Computed values

monoclinic KPb₂CeSe₄ [P2/m] by r2SCAN+rVV10 → mean electron mass 8.60 electron masses
cubic Ti₃PdAl₂C [Fd3̄m] by r²SCAN → mean Bader charge (Ti) 1.37 e, mean Bader charge (Pd) -3.43 e, mean Bader charge (Al) 0.75 e, mean Bader charge (C) -2.18 e
triclinic Li₂CaThCl₈ [P1̄] by r2SCAN+rVV10 → quadrupole coupling size (Ca) 2.69 MHz, highest NQR line (Ca) 0.545 MHz, field gradient Vzz (Th) 25.2 ×10²¹ V/m², field gradient's asymmetry (Th) 0.17, quadrupole coupling size (Th) 1892 MHz, highest NQR line (Th) 564 MHz
monoclinic Y₂PtGe₂ [C2/m] by r²SCAN → states at the Fermi level per eV per atom of its element (Y 4d) 0.85, states at the Fermi level per eV per atom of its element (Pt 5d) 0.25, states at the Fermi level per eV per atom of its element (Ge 4s) 0.024, states at the Fermi level per eV per atom of its element (Ge 4p) 0.24